Crystal & Symmetry & System & Method & Remark & Seebeck coefficient at 300 K and a carrier concentration of 1e+18 cm⁻³ [uV/K] & Seebeck coefficient at 300 K and a carrier concentration of 1e+19 cm⁻³ [uV/K] & Seebeck coefficient at 300 K and a carrier concentration of 1e+20 cm⁻³ [uV/K] & Seebeck coefficient at 300 K and a carrier concentration of 1e+21 cm⁻³ [uV/K] \\
\hline
Na$_{3}$AgO$_{2}$ & Ibam & positive charge carriers (holes) & r2SCAN + spin-orbit coupling & - & 520 & 324 & 151 & 58 \\
silver selenate & Fddd & positive charge carriers (holes) & r2SCAN + spin-orbit coupling & The undoped crystal's own electrons and holes change the coefficient by 10 μV/K or more up to 10¹⁸ per cm³ at 600 K and up to 10¹⁹ at 900 K, and the second set's often at heavier doping and lower temperature too. Those values, of which some even have their sign reversed, hang on the gap, and on giving electrons and holes the same relaxation time. r2SCAN usually makes a gap too narrow. HSE06 gives these bands a gap of 2.16 eV & 769 & 570 & 372 & 177 \\
BaYAgSe2S & Cmcm & electrons & HSE06 + spin-orbit coupling & - & -430 & -238 & -84 & -23 \\
antiferrodistortive STO & - & positive charge carriers (holes) & HSE06 + spin-orbit coupling & - & 708 & 510 & 316 & 146 \\